DFT results

At the rev-vdW-DF2 level, Pt(CH3)Cp adsorbed on Si-terminated PtSi(011) (axes b < a < c) (remark: the surface itself rearranges) shows a closest Pt(ads)–Si(surf) contact of 2.35 Å, a shortest Pt(adsorbate)–Pt(surface) bond length of 2.75 Å, a closest C(ads)–Si(surf) contact of 1.94 Å, a d_max(Pt-C) within the adsorbate of 2.16 Å and a longest C–C bond in the adsorbed species of 1.56 Å.